Calculated properties

compound & symmetry & case & theory & remark & result \\
\hline
Pd$_{3}$Hg$_{4}$ & P4/mmm, no. 123 & - & r2SCAN+rVV10 & - & theoretical band-gap energy 0.00 eV \\
Ti$_{6}$W$_{7}$S$_{26}$ & Cm, no. 8 & no spin & r2SCAN+rVV10 & - & formation energy from the elements -1.15 eV per atom \\
anti-Ruddlesden-Popper Ba$_{4}$Sb$_{2}$O & I4/mmm, no. 139 & - & r²SCAN & - & bulk modulus K 38 GPa \\
MgNiAl$_{5}$ & Cmcm, no. 63 & - & r²SCAN & - & mean atomic volume 16.2 Å³ per atom \\
PtGa2SiS6 & P42/m & - & r2SCAN+rVV10 & - & formation energy from the elements -0.70 eV per atom \\
SrGdMnGaO6 & P21 & (010) surface & r2SCAN+U & may be polar & surface energy 1.50 J/m^2 \\
Fe$_{4}$GeO$_{8}$ & R3m, no. 160 & (0001) face & r²SCAN & - & surface energy 0.92 J/m^2 \\
CaMgCo2N2 & P-4m2 & - & r²SCAN & - & largest site-resolved magnetic moment 1.38 μ_B; magnetization 0.00 T; abs(P(E$_{F}$)) 0.00 %; energetic preference for ferromagnetism over the lowest-lying alternative ordering -184.6 meV per magnetic atom \\
YRhO$_{3}$ & Pnma, no. 62 & - & r2SCAN+rVV10 & - & mean atomic volume 11.3 Å³ per atom \\
Nb6Mn6Ge4BSb & P-62m & - & r²SCAN & - & bulk modulus K 155 GPa \\
ScAl$_{4}$Bi$_{4}$ & Pm, no. 6 & - & r2SCAN+rVV10 & - & formation energy from the elements -0.15 eV per atom \\
LaBiSnS$_{5}$ & P2$_{1}$/m, no. 11 & - & r2SCAN+rVV10 & - & theoretical smallest direct band-gap energy E$_{g}$,dir 0.81 eV \\
Rb$_{3}$NbTe$_{4}$ & I$\bar{4}$3m, no. 217 & - & HSE06 & - & theoretical band-gap energy 1.74 eV \\
Sc$_{2}$Fe$_{3}$Ru & P6$_{3}$/mmc, no. 194 & - & PBEsol & - & G 65 GPa; modulus of elasticity in tension 173 GPa \\
CuCr$_{3}$S$_{5}$ & Pna2$_{1}$, no. 33 & - & r²SCAN & - & spin polarisation of the current along its most favourable direction 0.00 %; largest altermagnetic splitting between spin-up and spin-down bands 0.00 eV; average altermagnetic spin splitting 0.000 eV; altermagnetic (AM) stabilisation energy ΔE = min(E$_{non}$-AM) − min(E$_{AM}$) 0.0 meV per magnetic atom \\
TiMo6Se8 & R-3 & - & r²SCAN & - & formation energy from the elements -0.64 eV per atom \\
CoCuGa$_{2}$ & Fm$\bar{3}$m, no. 225 & - & r²SCAN & - & formation energy from the elements -0.04 eV per atom \\
Sb$_{2}$O$_{3}$ & Fd$\bar{3}$m, no. 227 & - & r2SCAN+rVV10 & - & G 18 GPa; modulus of elasticity in tension 44 GPa \\
Zn$_{2}$ScSbN$_{4}$ & Pm, no. 6 & - & r2SCAN+rVV10 & - & mean atomic volume 11.8 Å³ per atom \\
NiCrO$_{4}$ & Cmcm, no. 63 & - & r²SCAN & - & bulk modulus K 88 GPa \\
Cu$_{5}$CoSc$_{6}$O$_{13}$ & P3m1, no. 156 & - & r2SCAN+U & the magnetic order is undecided & net spin moment 0.00 Bohr magnetons per atom \\
LiPt$_{2}$Al & P4/mmm, no. 123 & - & r²SCAN & - & formation energy from the elements -1.00 eV per atom \\
La$_{3}$AgO$_{5}$ & Pbca, no. 61 & - & r²SCAN & - & crystal density 5.90 g/cm³; energy of cohesion 6.29 eV per atom \\
MoP$_{2}$O$_{6}$ & P2$_{1}$/m, no. 11 & - & HSE06 & - & theoretical band-gap energy 3.88 eV \\
RbAg(NO3)F & P-6m2 & - & r²SCAN & - & G 7 GPa; modulus of elasticity in tension 20 GPa \\
Ti$_{3}$SiC & Cmcm, no. 63 & - & r²SCAN & - & crystal density 4.51 g/cm³; decomposition energy (negative if stable) 8 meV atom⁻¹; energy of cohesion 6.13 eV per atom; density of states at the Fermi level 0.61 per eV per atom \\
Sc$_{4}$MgSi$_{2}$ & P$\bar{1}$, no. 2 & - & r²SCAN & - & mean atomic volume 20.6 Å³ per atom \\
V$_{7}$Mn$_{8}$Si & R$\bar{3}$m, no. 166 & - & r²SCAN & - & crystal density 6.51 g/cm³; decomposition energy (negative if stable) 2 meV atom⁻¹; energy of cohesion 4.23 eV per atom; density of states at the Fermi level 0.44 per eV per atom \\
Zn4SbSe2I & I-42m & - & r2SCANh & - & theoretical band-gap energy 1.71 eV \\
PrZn3MnN4 & P3m1 & - & r²SCAN & 4f moments left out; the magnetic order is undecided & largest site-resolved magnetic moment 3.43 μ_B; magnetization 0.40 T; abs(P(E$_{F}$)) 100 %; energetic preference for ferromagnetism over the lowest-lying alternative ordering 1 meV per magnetic atom \\
Sr$_{2}$RuNbO$_{6}$ & P6$_{3}$/mmc, no. 194 & - & r²SCAN & - & crystal density 6.02 g/cm³; decomposition energy (negative if stable) 21 meV atom⁻¹; energy of cohesion 6.01 eV per atom; density of states at the Fermi level 0.05 per eV per atom \\
Ti$_{6}$CrFe$_{5}$N$_{2}$ & P4mm, no. 99 & - & r²SCAN & - & bulk modulus K 148 GPa \\